* (010) TlSeS surface (space group C2/c): r2SCAN+rVV10 surface energy per unit area 0.2 J m-2
* Cu2CdSiSeS3 (space group Cm), (001) surface: DFT (r2SCAN) surface energy per unit area 0.4 J m-2
* (0001) PaZn3 surface (space group P63/mmc): DFT (r2SCAN) surface energy per unit area 1.4 J m-2
* Fe13Pt3 (space group Amm2), (031) surface: DFT (r2SCAN) surface energy per unit area 2.4 J m-2
* ZrCuSiAs (space group P4/nmm), (113) surface: DFT (r2SCAN) surface energy per unit area 1.5 J m-2
* (211) A15 V3Ir surface: DFT (r2SCAN) surface energy per unit area 3.4 J m-2
* (0001) Gd3Ni7B2 surface (space group P63/mmc): DFT (r2SCAN) surface energy per unit area 1.5 J m-2
* Co2B (dicobalt boride) (space group I4/mcm), (111) face: DFT (r2SCAN) surface energy per unit area 2.9 J m-2
* (001) Sr2Fe4GeP3 surface (space group Amm2): DFT (r2SCAN) surface energy per unit area 0.8 J m-2
* (114) Ni7AlAs2 surface (space group I4/mmm), NSP calculation: DFT (r2SCAN) surface energy per unit area 1.6 J m-2
* (111) L12 Fe3Ga surface: DFT (r2SCAN) surface energy per unit area 2.0 J m-2
* (031) BaCd2O3 surface (space group Pmmn): r2SCAN+rVV10 surface energy per unit area 1.0 J m-2
* AuIn2 (space group Fm-3m), (331) surface: DFT (r2SCAN) surface energy per unit area 0.7 J m-2
* (2-1-13) FeInF6 surface (space group R-3): r2SCAN+U surface energy per unit area 0.6 J m-2
* (01-12) CoNi surface (space group R-3m): DFT (r2SCAN) surface energy per unit area 2.2 J m-2
* (211) NaAu4F5 surface (space group I4/m): r2SCAN+rVV10 (remark: perhaps lowered by a distortion) surface energy per unit area 0.3 J m-2
* PdRhO2 (space group R-3m), (01-12) surface: DFT (r2SCAN) surface energy per unit area 1.2 J m-2
* (101) Cd2Ge2AsP3 surface (space group C2): DFT (r2SCAN) surface energy per unit area 0.7 J m-2
* Mn5Ni8Sn3 (space group R-3m), (11-23) surface: DFT (r2SCAN) surface energy per unit area 1.6 J m-2
* SrCa(O2)2 (space group P4/mmm), (111) surface: DFT (r2SCAN) (remark: perhaps lowered by a distortion) surface energy per unit area 0.6 J m-2
* (11-20) Zn3Al2S6 surface (space group R3): DFT (r2SCAN) surface energy per unit area 0.6 J m-2
* (201) anhydrite-type sodium perchlorate surface: DFT (r2SCAN) surface energy per unit area 0.2 J m-2
* (31-2) Sr2IrNbO6 surface (space group C2/m): DFT (r2SCAN) surface energy per unit area 1.6 J m-2
* Na4SnS4 (sodium tetrathiostannate) (space group P-421c), (110) face: DFT (r2SCAN) surface energy per unit area 0.3 J m-2